Calculated properties

the lithium dysprosium selenide LiDySe2 (R-3m, rhombohedral) was studied in r2SCAN+rVV10, where its volumetric mass density equals 5.97 g/cm³ and its energy above the convex hull of competing phases equals -64 meV per atom. the potassium thallium oxide KTlO2 (R-3m, rhombohedral) was studied in r2SCAN+rVV10, where its volumetric mass density equals 7.39 g/cm³, its energy above the convex hull of competing phases equals -149 meV per atom and its cohesive energy of the solid equals 3.47 eV atom⁻¹. the sodium manganese phosphide Na2MnP (P4/nmm, tetragonal) was studied in r²SCAN, where its volumetric mass density equals 2.40 g/cm³, its energy above the convex hull of competing phases equals 42 meV per atom, its cohesive energy of the solid equals 2.68 eV atom⁻¹ and its N(EF) equals 0.16 per eV per atom. Within r2SCAN+rVV10, ordered Mg0.5Zn0.5Te0.5Se0.5 (R3m, rhombohedral) is found to have a volumetric mass density of 4.51 g/cm³, an energy above the convex hull of competing phases of 38 meV per atom and a cohesive energy of the solid of 3.14 eV atom⁻¹. Within r2SCAN+rVV10, the cesium hydride CsH3 (R3m, rhombohedral) is found to have a volumetric mass density of 2.78 g/cm³, an energy above the convex hull of competing phases of 35 meV per atom and a cohesive energy of the solid of 2.06 eV atom⁻¹. Within r2SCAN+U, the potassium iron oxide KFeO2 (Immm, orthorhombic) is found to have a volumetric mass density of 3.17 g/cm³ and an energy above the convex hull of competing phases of 120 meV per atom. Cs3Si5H (P63/mmc) was studied in r2SCAN+rVV10, where its volumetric mass density equals 2.77 g/cm³, its energy above the convex hull of competing phases equals 214 meV per atom and its cohesive energy of the solid equals 3.15 eV atom⁻¹. Within GGA-PBE, intermetallic Zr2Al (P6/mmm, hexagonal) is found to have a volumetric mass density of 5.57 g/cm³, an energy above the convex hull of competing phases of 334 meV per atom, a cohesive energy of the solid of 5.32 eV atom⁻¹ and a N(EF) of 0.87 per eV per atom. In the lab, Zr2Al (phase not stated) shows a density of 5.654 g/cm³ (X-ray density). Within r²SCAN, the silver selenide Ag2Se (Cmce, orthorhombic) is found to have a volumetric mass density of 7.86 g/cm³, an energy above the convex hull of competing phases of 38 meV per atom, a cohesive energy of the solid of 2.85 eV atom⁻¹ and a N(EF) of 0.02 per eV per atom. As measured, Ag2Se (P212121) has a density of 8 g/cm³ and a cohesive energy of 2.91 eV per atom (heats of formation). Within GGA-PBE, intermetallic LiNiAl2 (Fm-3m, cubic) is found to have a volumetric mass density of 3.89 g/cm³, an energy above the convex hull of competing phases of -26 meV per atom, a cohesive energy of the solid of 3.78 eV atom⁻¹ and a N(EF) of 0.26 per eV per atom. Within r2SCAN+rVV10, the lead mercury bromide Pb3HgBr6 (P2_1/m, monoclinic) is found to have a volumetric mass density of 6.92 g/cm³ and an energy above the convex hull of competing phases of 40 meV per atom. Within r2SCAN+U+rVV10, Cs2NbVBr6 (P-3m1) is found to have a volumetric mass density of 4.59 g/cm³.